crystal & symmetry & system & theory & remark & result \\
\hline
loss of one H atom from adsorbed CH$_3$CH(CH$_2$)N to the Co/Si-terminated CoSi$_2$(110) surface, leaving CH$_3$CH(CH)N* and H* & - & - & harmonic transition-state theory on r2SCAN+rVV10//rev-vdW-DF2 & the same calculation in rev-vdW-DF2 missed its lab check on barriers & log10 of the forward rate constant in s⁻¹ at 200 °C 9.1; log10 of the forward rate constant in s⁻¹ at 300 °C 9.8; log10 of the forward rate constant in s⁻¹ at 400 °C 10.3; log10 k$_b$ (s⁻¹ per site, unit coverages) at 300 °C 9.4 \\
bond scission in HCOOH* to give HCO* and OH* on Ru(10$\bar{1}$5) with a pre-existing C$_2$H$_5$ adlayer of density 5.9 nm⁻² & - & 1.35 nm² cell & r2SCAN+rVV10//rev-vdW-DF2 & the same calculation in rev-vdW-DF2 missed its lab check on clean surfaces' barriers; the layer has a lower arrangement that the search missed; the barrier may be too high, as the path starts above the reactants' lowest state; the layer rearranges into a higher form than its reference, and a lower one may exist; the search may have missed a lower arrangement of the layer; any barrier to entering the layer is left out & E$_a$,app (from the gas-phase reactant) -0.01 eV \\
a-InGaZnO (In:Ga:Zn = 10:1:1) & - & O atom (bonded to 2 In and 1 Zn at 1.91 to 2.11 Å), defect-free, quenched sample 5 & r2SCAN with semicore states & such values missed their lab check; a learned potential made the glass & ¹⁷O quadrupole coupling C_Q (eQV_zz/h) 4.22 MHz \\
gaseous Ru(CO)4(thf) & - & name: tetracarbonyl(tetrahydrofuran)ruthenium & binary-encounter-Bethe (BEB) theory on G0W0 levels//ωB97X-D3(BJ) & not checked against measurements & total electron ionization cross section at 50 eV 28.1 Å²; total electron ionization cross section at 70 eV 30.6 Å²; total electron ionization cross section at 100 eV 30.6 Å²; total electron ionization cross section at 200 eV 25.3 Å²; total electron ionization cross section at 500 eV 15.4 Å²; total electron ionization cross section at 1000 eV 9.48 Å² \\
otherwise hydrogen-terminated Ge(001) 2x1 surface & - & reaction SiHCl3(g) → SiHCl2* + Cl* (dissociative adsorption; SiHCl2 goes to the Ge atom and Cl to the B atom) at the two atoms of one dimer (bare Ge and bare B), 2.56 nm² cell & HSE06-D3(BJ)//r2SCAN+rVV10 & not checked against measurements; its electronic state is in doubt & energy of the product relative to the separated reactants -1.45 eV; energy of reaction from isolated reactants to product, at the best site identified -1.76 eV \\
diamond-cubic Ge & Fd-3m & N on Ge's site next to Sn on Ge's site, net spin 0 μB at charge +1 and 1 μB at charge 0 & DD-r2SCAN & depends on the cell's size; such barriers missed their lab check, and real ones can be far lower & E$_b$ (Marcus), electron capture, q = +1 1.38 eV; classical barrier for hole capture at charge state 0 (configuration-coordinate diagram) 0.35 eV; Marcus activation energy for hole capture by the defect in charge state 0 0.43 eV \\
wurtzite AlN & P63mc & Hf on Al's site next to Mg on Al's site, charge -1, spin 1/2, about Cs symmetry, nucleus: N with 3 Al at 1.87 to 1.89 Å and 1 Hf at 2.12 Å, 2.12 Å from the atom with the most spin & PBEsol on HSE06 geometries & - & C$_Q$(¹⁴N) 0.55 MHz; net unpaired spin inside the atomic Voronoi polyhedron 0.046 electrons \\
clean (110) surface of InP & - & reaction ZnEt2 → ZnEt* + Et* (dissociative adsorption), 1.47 nm² cell & rev-vdW-DF2//r2SCAN+rVV10 & not checked against measurements & E$_{ads}$ before reaction (negative = bound) -0.81 eV; energy of the product relative to the separated reactants -1.22 eV; energy of reaction from isolated reactants to product, at the best site identified -1.30 eV \\
Si dangling bond (backed by three N) with the Si replaced by P, near the interface of Si$_3$N$_4$ on the polar faces of GaN & - & 5.1 Å into the amorphous Si3N4 from interface 2, the N face, (000-1), of GaN against Si3N4 & HISS & one site in one model; a metastable level in HSE06; the same calculation in HSE06 missed its lab check & (+1/0) charge transition level above the VBM of GaN 1.30 eV \\
gas-phase dissociation WCl5(OSiMe3) → WCl4(OSiMe3) + Cl & - & - & B2GP-PLYP-D3(BJ)//ωB97X-D3(BJ) & not checked against measurements & bond dissociation energy (BDE) at 0 K 2.41 eV \\
an intermediate of the gas-phase protolysis SiH(N(CH3)2)3 + HI → SiHI(N(CH3)2)2 + HN(CH3)2 & - & singlet, whose only reacting bonds are the old Si-N and the new H-N & PBE0-D3(BJ)//ωB97X-D3(BJ) & not checked against measurements & ΔH_298 with respect to the isolated reactants -71.6 kJ mol⁻¹ \\
a-InGaZnO (In:Ga:Zn = 2:1:2) & - & O atom (bonded to 3 In at 2.06 to 2.16 Å), defect-free, quenched sample 7 & LAK on r2SCAN geometries & such values missed their lab check; a learned potential made the glass & ¹⁷O quadrupole coupling C_Q (eQV_zz/h) 3.61 MHz \\
the reaction (CH3)2NNH2* → CH3N(CH2)NH2* + H* on Mo(110) precovered with 1.1 PhMe per nm² & - & 1.75 nm² cell & r2SCAN+rVV10//rev-vdW-DF2 & the same calculation in rev-vdW-DF2 missed its lab check on clean surfaces' barriers & activation barrier relative to the adsorbed reactant 0.47 eV \\
gas-phase ligand exchange Cu(P(CH3)3)(acac) + SiH2Cl2 → Cu(P(CH3)3)Cl + SiH2ClOC(CH3)(CHC(CH3)(O)) & - & acac: acetylacetonate & PBE0-D3(BJ)//ωB97X-D3(BJ) & not checked against measurements & Δ‡H at 298 K (singlet PES, referenced to separated reactants) 4.5 kJ mol⁻¹ \\
wurtzite CdSe (P63mc) with Br on 2.78% of the Se sites (4.9×10²⁰ cm⁻³) & - & periodic array of neutral dopants, at the undoped r2SCAN+rVV10 lattice, no spin-orbit coupling & LAK on r2SCAN geometries & not checked against measurements & Fermi level position with respect to the conduction band edge (E$_F$ − E$_c$) 1.001 eV \\
decomposition of SiHI$_2$* to SiI$_2$* + H* on Ru/Si-terminated RuSi(110) in the CsCl structure type, preloaded with 14.4 F/nm² & - & 0.97 nm² cell & harmonic transition-state theory on r2SCAN+rVV10//rev-vdW-DF2 & the same calculation in rev-vdW-DF2 missed its lab check on clean surfaces' barriers; the surface itself rearranges; the layer rearranges into a lower form than its reference; an adsorbed state may be short-lived; the layer has a lower arrangement that the search missed; the search may have missed a lower arrangement of the layer; may include a further rebuilding of the surface; the layer is metastable; only an estimate, as no saddle converged; may be too fast, as any rise to the separated fragments isn't counted & log10 k$_b$ (s⁻¹ per site, unit coverages) at 300 °C 1.0 \\